First-principles data

## monoclinic HfO<sub>2</sub>, complex of interstitial hydrogen and substitutional fluorine on the oxygen site, O site in a shell of 3 Hf, mean radius 2.08 Å, charge states +2 and +1 with net moments of 0 μB and 1 μB respectively
HISS results
remark: one charge is never the lowest (negative U); the pair isn't bound at some charges; this method missed its lab check
(2+/1+) double donor level above the valence band: 6.07 eV
(2+/1+) double donor level below the conduction band: 0.51 eV

## GaN, interstitial platinum, net spin moment: 1 μB for charge +1, 0 μB for charge 0
r2SCAN results
remark: this method missed its lab check
(1+/0) donor level above the valence band: 0.71 eV
(1+/0) donor level below the conduction band: 1.66 eV

## rutile MgF<sub>2</sub>, substitutional molybdenum on the magnesium site
DD-RSH-CAM results
remark: less sure for a partly filled d or f shell; the carriers may be the host's own; a charge may not be stable; the host's gap may be too wide
(4+/3+) transition level above the valence band: 1.84 eV
(4+/3+) transition level below the conduction band: 12.37 eV
(3+/2+) triple donor level above the valence band: 3.22 eV
(3+/2+) triple donor level below the conduction band: 10.98 eV

## hexagonal La2O3 (P-3m1), Al on La's site next to a vacancy of O, in its lowest form at each charge
r2SCAN results
remark: not checked against measurements
(2+/1+) double donor level above the valence band: 3.02 eV
pressure coefficient of the (+2/+1) charge transition level with respect to the valence band edge: -6 meV/GPa
linear pressure coefficient of E<sub>CBM</sub> − ε(+2/+1): 8 meV/GPa

## 4H-SiC, complex of interstitial fluorine and interstitial fluorine, minimum-energy configuration at every charge state
r2SCAN results
remark: the pair may not be bound; not checked against measurements
(0/2−) transition level above the valence band: 1.58 eV
pressure coefficient of the (0/-2) charge transition level with respect to the valence band edge: 3 meV/GPa
linear pressure coefficient of E<sub>CBM</sub> − ε(0/-2): -1 meV/GPa

## β-Si3N4 (P63/m), interstitial Ag, in its lowest form at each charge
DD-r²SCAN results
remark: not checked against measurements
(0/1−) acceptor level above the valence band: 5.41 eV
pressure coefficient of the (0/-1) charge transition level with respect to the valence band edge: 2 meV/GPa
linear pressure coefficient of E<sub>CBM</sub> − ε(0/-1): 12 meV/GPa

## ordered Hf<sub>0.5</sub>Zr<sub>0.5</sub>O<sub>2</sub> (Pc), complex of a native oxygen interstitial and substitutional tungsten on the hafnium site, alloy with ordered site occupancies, energetically preferred defect structure taken separately for each charge
DD-r²SCAN results
remark: not checked against measurements
(0/1−) acceptor level above the valence band: 3.71 eV
pressure coefficient of the (0/-1) charge transition level with respect to the valence band edge: 0 meV/GPa
linear pressure coefficient of E<sub>CBM</sub> − ε(0/-1): 13 meV/GPa

## N on Sb's site in free-standing monolayer antimonene (buckled honeycomb)
rev-vdW-DF2 results
remark: depends on the cell's size; such values missed their lab check
(0/1−) acceptor level above the valence band: 1.34 eV
(0/1−) acceptor level below the conduction band: -0.12 eV
ε(0/-1) − E<sub>vac</sub>: -3.61 eV